Calculated properties

formula; theory; remark; E_f [Co(s)/CH4(g)/NH3(g)/HCl(g)/H2(g) references] [eV]
Co(CH3N(CH3)CH2CHN(CH3)CH3)Cl2 adsorbed on a (0001)-oriented cobalt substrate; r2SCAN+rVV10//rev-vdW-DF2; "the same calculation in rev-vdW-DF2 missed its lab check; some starts fell apart, so it may be short-lived"; 3.35